- SrGeSe2 (No. 14), temperature: 600, bands: hse06, carriers: electrons, doping: 19: derived from AMSET without the carriers' screening of phonons (r²SCAN's bands fitted to HSE06's, with spin-orbit coupling), and from the phonons' Boltzmann equation (r²SCAN+rVV10) dimensionless figure of merit at 600 K, optimised over electron concentration, with the phonon thermal conductivity scaled from 300 K 0.317
- La4Pd5Cu2 (No. 10): DFT (r2SCAN) density 8.27 g/cc, decomposition energy (negative if stable) 20 meV atom⁻¹, cohesive energy 4.70 eV atom⁻¹, density of states at the Fermi level 0.50 per eV per atom
- Y6CN2 (No. 12): r²SCAN+rVV10, with independent particles extinction coefficient k of the film at 365 nm 1.20, film refractive index at 365 nm 2.39
- ScWO4 (No. 13): r²SCAN+U density 7.08 g/cc, decomposition energy (negative if stable) 35 meV atom⁻¹
- Tl2Nb3Cl9 (No. 12): r²SCAN+rVV10 bulk modulus 22 GPa
- MgSnSb2 (No. 122): r²SCAN+rVV10 mean atomic volume 34.3 A^3/atom
- HfPtGe (No. 62): DFT (r2SCAN) bulk modulus 190 GPa
- alpha-NiMoO4 (C2/m): Boltzmann equation in r²SCAN+U off-diagonal share of the phonon thermal conductivity at 300 K in an r2SCAN+U BTE calculation 9.00 %, mean phonon Γ/ω at 300 K (r2SCAN+U BTE) 2.10 %